Calculated properties

With GGA-PBEsol, we obtain for a 2-atom Ir cluster on Si(100)-(2×1), with one F on each dimer atom (lowest form found, including any reaction with the surface) (remark: the same calculation in r2SCAN+rVV10 missed its lab check; an atom lies within the surface; it reacts with the surface, and a lower structure may well be missing) a binding energy per atom against isolated adatoms (positive if bound) of 0.21 eV, an energy per atom relative to the bulk metal of 1.07 eV and a binding energy per atom against free atoms (positive if bound) of 7.30 eV.